| Formula | Space group | System | Method | Remark | Result |
|---|---|---|---|---|---|
| TiZr2NbO8 | Pmmm | - | DFT-PBE | doubtful | average DOS within approximately ±0.4 eV of the Fermi level 0.318 states/eV per atom |
| ZnSiN2(11-20) slab | P3m1, No. 156 | 6.1 Å thick film | PBE0@PBE | - | electron affinity χ 3.4 eV |